DFT-LDA predicts that carbon on a lattice site (C$_\text{Si}$) in Si (space group Ia$\bar{3}$) (on 1 of 64 sublattice sites) (remark: doubtful: it includes the strain energy of another functional's geometry) has an energy of substitution of 1.32 eV. MGGAC predicts that Ga$_{3}$Al$_{2}$As$_{3}$Sb$_{2}$ (space group Cm) has a hole effective mass (harmonic mean over directions) of 0.242 mₑ. HSE06 hybrid DFT gives a neutral Ca-on-Ba antisite (site 1 of 2) in Ba3CaRu2O9 (space group P63/mmc) (30-atom cell, from the pure elements) (remark: not the ground state; doubtful: it includes the strain energy of another functional's geometry) a formation enthalpy of 0.69 eV. r2SCAN meta-GGA predicts that the (110) surface of Rh4Ni (space group I4/m) (12.5 Å film) has a ⟨d$_{NN}$⟩ of 2.567 Å, a film thickness t from the outermost nuclear positions of 11.36 Å and a minimum interatomic distance of 2.507 Å. MS0 gives Ba$_{5}$GaSi$_{2}$ (space group Fmmm) an electronic density of states near the Fermi level (within about 0.4 eV) of 0.824 states/eV per atom. r2SCAN meta-GGA predicts that tantalum-site tungsten (W$_\text{Ta}$) in Ta$_{4}$AlSi (space group I422) (on 1 of 16 sublattice sites) has an energy of substitution of 0.68 eV. HSE06 hybrid DFT predicts that a neutral missing hydrogen atom (v$_\text{H}$) in CsRbHOCl (space group Cm) (30 atoms/cell) (remark: doubtful: the cell isn't fully relaxed) has a calculated widest band gap in the vicinity of the Fermi level of 3.413 eV, a calculated HOMO-LUMO energy gap ΔE$_{HL}$ of 3.413 eV, a total magnetic moment per cell of 1 μ_B and a highest spin moment of any atom of 0.940 μ_B. HSE06 hybrid DFT gives oxygen-site nitrogen (N$_\text{O}$) (site 2 of 5) in La$_{2}$BiO$_{5}$ (space group C2) (on 1 of 20 sublattice sites) a calculated widest band gap in the vicinity of the Fermi level of 1.761 eV, a calculated HOMO-LUMO energy gap ΔE$_{HL}$ of 1.761 eV, a total magnetic moment per cell of 1 μ_B and a highest spin moment of any atom of 0.772 μ_B.